Calculated properties

MnSi/Si(100), with segregated Pt | r²SCAN with HSE06 band edges (remark: this method failed its lab check) | Schottky barrier height for electrons 0.70 eV | Schottky barrier height for holes 0.42 eV
rhombohedral Ga2O3(0001)/bcc Mo(111) | r²SCAN+rVV10 (remark: this method missed its lab check) | film's out-of-plane static permittivity 17.8
AlB2-type YSi2(10-10)/zircon-type ZrSiO4(100) | r²SCAN+rVV10 (remark: this method failed a lab check: work of separation) | work of separation 0.63 J m⁻²
Ge/SiGe (40.625% Ge) heterostructure on a (001) Ge substrate | HSE06 + SOC | band offset CBM(Si0.59375Ge0.40625) − CBM(Ge) -0.432 eV | band offset VBM(Ge) − VBM(Si0.59375Ge0.40625) 0.330 eV | computed band gap Eg of Ge 0.716 eV | computed band gap Eg of Si0.59375Ge0.40625 0.614 eV